Calculated properties

formula	symmetry	case	theory	remark	net magnetic moment [μB/atom]
tetragonal Co2Pd2Cu	I4mm, no. 107	-	DFT (PBEsol)	-	0.7
Hf2FeN	P63/mmc	-	r2SCAN meta-GGA	-	0.3
orthorhombic Fe2IrZn	Cmmm, no. 65	all spins aligned parallel	r2SCAN meta-GGA	doubtful: it relaxed to a cell whose proportions differ from the given one's by over 8%	1.6
TiAu6Zn	P4/mmm	-	DFT (PBEsol)	-	0.0
tetragonal Co3Ni	I4/mmm, no. 139	+2% [110] uniaxial strain	DFT-LDA	-	1.4
L12 PuAl3	-	-	DFT (PBEsol)	not the ground state	1.4
tetragonal Lu3Co2Zn	P4/mmm, no. 123	-	HISS	-	0.2
orthorhombic NiAg	Pmma, no. 51	-	r2SCAN meta-GGA	-	0.3